DFT results

crystal; space group; functional; remark; E_mix (ref. LaPo and LaTe, both Fm-3m) [meV atom⁻¹]
La4PoTe3; Pm-3m; LAK; doubtful: it includes the strain energy of another functional's geometry; 6.223